Task: estimate the DFT-r2SCAN result for Heusler LiAg2In [Fm-3m].
Answer: mass per unit volume 7.90 g/cm3, energy relative to competing phases -13 meV atom⁻¹, cohesive energy 2.65 eV per atom and DOS at the Fermi level 0.27 per eV per atom

Task: estimate the DFT-r2SCAN result for Na2 O20 P1 Si2 Sr2 Ti4 V1 [C2].
Answer: computed energy band gap 3.09 eV

Q: What does DFT-r2SCAN give for Li3Cu6Cl5 (lithium copper chloride) [P4/mmm]?
A: The hyperbolic bandwidth is 0.81 eV, the chroma in the L*a*b* color space is 14, the L* is 57, the a* (CIE 1976 L*a*b*) is 1, the b* color value (+ yellow, − blue) is 14 and the minimum principal-axis plasma energy ħω_p,min is 0.02 eV.

Task: estimate the DFT-r2SCAN result for Li3Ge [R-3m].
Answer: mass per unit volume 2.57 g/cm3, energy relative to competing phases 74 meV atom⁻¹, cohesive energy 2.46 eV per atom and DOS at the Fermi level 0.26 per eV per atom

Q: What does r2SCAN+rVV10 give for BeTi3N4 (beryllium titanium nitride) [R3m]?
A: The energy width ΔE of the transparent range above the lowest plasmon resonance is 0.00 eV, the hyperbolic bandwidth is 0.78 eV, the chroma in the L*a*b* color space is 12, the L* is 57, the a* (CIE 1976 L*a*b*) is 12 and the b* color value (+ yellow, − blue) is 2.

Task: estimate the r2SCAN+D3 result for LiNH2 [Pnma].
Answer: computed energy band gap 3.49 eV

Q: What does DFT-HSE06 give for AlWO4 (aluminum tungsten oxide) [C2/m]?
A: The net magnetization is 0.00 Bohr magnetons per atom.

Q: What does r2SCAN, from the Fermi surface give for LiNiRuGe (lithium nickel ruthenium germanide) [P4/nmm]?
A: The directionally averaged Drude plasma energy is 4.99 eV.

Q: What does DFT-r2SCAN give for ZrFeP (zirconium iron phosphide) [Pnma] (non-spin-polarized)?
A: The cell volume per atom is 13.8 Å^3/atom.

Q: What does DFT-r2SCAN give for Li2ThCl6 [P-31m]?
A: The net magnetization is 0.00 Bohr magnetons per atom.

Task: estimate the DFT-PBEsol result for NbBi4 intermetallic [P4/mcc].
Answer: logarithmic average phonon frequency ω_log 7.2 meV, intrinsic London penetration depth 70 nm, coherence length ξ of the defect-free superconductor 566 nm and λ⟨ω²⟩ 58 meV²

Q: What does r2SCAN, for the best-conducting or the mean polarisation give for WBeB (tungsten beryllium boride) [P-6m2]?
A: The photon energy for an interband contribution of 1 to the imaginary permittivity (light polarized along the best-conducting direction or polarization-averaged) is 0.60 eV.

Q: What does rev-vdW-DF2 give for Be1 H1 N1 [P4/nmm]?
A: The computed energy band gap is 3.34 eV.

Q: What does DFT-r2SCAN give for 2H-TaS2?
A: The rms Fermi velocity is 3.06 10⁵ m/s and the in-plane ⟨ωp⟩ (r2SCAN) is 3.66 eV.

Q: What does r2SCAN+rVV10 give for F1 La1 Te1 [P63/mmc]?
A: The net magnetization is 0.00 Bohr magnetons per atom.

Task: estimate the DFT-r2SCAN result for P1 Te1 Y1 [Pnma].
Answer: high-frequency dielectric constant 14.74, lowest optical phonon frequency ω_opt(Γ) 33 1/cm and wavenumber of the highest vibrational mode at the Brillouin zone center with TO–LO splitting 398 1/cm